Simulation summary

| formula | case | functional | remark | result |
|---|---|---|---|---|
| polar orthorhombic (Pca2_1) Hf₀.₅Zr₀.₅O₂, Y on 3.12% of cation sites, Sc on 3.12% of cation sites, compensating O vacancies on 1.56% of O sites | fully relaxed, one Hf₁₅Zr₁₅YScO₆₃ special quasirandom structure (SQS), single-domain, x_1 along the long axis and x_3 along P, with P referenced to fluorite | r2SCAN+rVV10 | - | clamped-ion piezoelectric coefficient e33 0.60 C m⁻²; internal-strain contribution to the piezoelectric constant e33 -1.95 C m⁻²; clamped-ion elastic modulus C33 432 GPa |
| gas-phase dissociation Ni(OMe) → Ni + OCH3 | - | B2GP-PLYP-D3(BJ)//ωB97X-D3(BJ) | not checked against measurements; spin-contaminated; an electronic state is unsure | dissociation energy at 0 K 1.97 eV |